First-principles data

| formula | symmetry | method | result |
|---|---|---|---|
| Cu2MgCr4S8 | R-3m | r²SCAN shifted to the HSE06 gap | long-wavelength refractive index 3.00; ε∞ 8.98; n(589 nm) 3.57; birefringence in the long-wavelength limit 0.008; birefringence at 589 nm 0.119; energy at which direct absorption first reaches 1 per micrometre 1.67 eV |
| ZnLa2Si2 | C2/m, No. 12 | DFT (r2SCAN) | shortest Si–Si bond length 2.36 Å; minimum Zn–Si interatomic distance 2.46 Å; minimum La–Si interatomic distance 3.12 Å; minimum La–Zn interatomic distance 3.15 Å |
| Zn4Au3PdSr2 | P-4m2, No. 115 | DFT (r2SCAN) | incompressibility 76 GPa |
| InAu6Ti2 | C2/m, No. 12 | DFT (r2SCAN) | N(EF) including spin-orbit coupling 0.36 per eV per atom |